Calculated properties

TiCo5Al4 [P4/mmm], (101) surface, 5.6 Å film by DFT-PBEsol => D(E) averaged from about 0.2 eV below to about 0.2 eV above E_F 0.809 states/eV per atom, spin polarisation near the Fermi level -6.70 %, maximum site-projected spin moment 1.171 Bohr magnetons
Y3PdAl3Si2 [P-62m] by DFT-r2SCAN => D(E) averaged from about 0.2 eV below to about 0.2 eV above E_F 0.372 states/eV per atom
CuGeO3 [P21/c], (010) surface, 13.5 Å film by HISS (remark: doubtful: it includes the strain energy of another functional's geometry) => surface energy per unit area 1.33 J/m²
Sc4IrPd3 [P4/mmm], neutral Sc vacancy (next to 8 Pd and 6 Sc), 32-atom cell by HISS => D(E) averaged from about 0.4 eV below to about 0.4 eV above E_F 0.405 states/eV per atom
AgPd5Cd2 [I4/mmm] by OFR2 (remark: doubtful: it includes the strain energy of another functional's geometry) => ΔH_mix relative to Ag3Cd (Pm-3m) and Pd3Cd (Pm-3m) -33.45 meV per atom
HfNb2MoC4 [C2/m] by DFT-PBEsol => D(E) averaged from about 0.2 eV below to about 0.2 eV above E_F 0.417 states/eV per atom
BaVAsO6 [P312] by SevenNet-0 (machine-learned potential) => lowest ω_opt(Γ) (< 0 if imaginary) 73.05 cm-1
Ga4Al3N5P2 [Cm], Hg substituting for Ga (site 3 of 4), on 1 of 8 sublattice sites by DFT-PBEsol (remark: doubtful) => total spin moment per cell 0.375 Bohr magnetons, maximum site-projected spin moment 0.056 Bohr magnetons